According to r²SCAN+rVV10, tetragonal (P42/nmc) ZrO2 with N on 3.12% of the anion sites and Cl on 3.12% of the anion sites (stress-free, Zr32O60N2Cl2 cell) (remark: the tetragonal cell is distorted, and is tetragonal only on average) has an average AIM (Bader) charge of Zr of 2.67 e, an average AIM (Bader) charge of O of -1.34 e, an average AIM (Bader) charge of Cl of -0.69 e and an average AIM (Bader) charge of N of -1.69 e.